Simulation summary

According to DFT (PBEsol), spinel Al2CdO4 (uniaxially strained by +1.6% along [001], zero transverse strain) (remark: doubtful) has a hole mass (harmonic mean over directions) of 1.019 m_e.
According to DFT (PBE), ordered PdSi0.25Ge0.75 (space group Pm, No. 6) has a volume of 16.2 Å³/atom.
At the DFT (PBE) level, CuIn (space group R-3m) shows a density of states within about 0.2 eV of the Fermi level of 0.401 states/eV per atom.
According to rSCAN, CdH6Li2Sr (space group P4/mmm, No. 123) has a density of states within about 0.2 eV of the Fermi level of 0.051 states/eV per atom.
According to DFT (PBE), layered hexagonal AlN (P63/mmc before relaxation) (remark: doubtful: it includes the strain energy of another functional's geometry) has an energy relative to the zinc blende structure of 92.99 meV/atom.
At the MACE-MPA-0 (machine-learned potential) level, C2InY6Zn (space group P4/mmm, No. 123) shows a volume of 23.4 Å³/atom.
According to DFT (PBEsol), Na4SSe (space group P4/mmm) (+2% biaxial strain in the (001) plane) has a strain normal to the (001) plane of -1.220 %.
According to DFT (PBE), BaFe4Sn2 (space group I4/mcm) has a lattice constant a of 8.358 Å and a lattice constant c of 7.787 Å.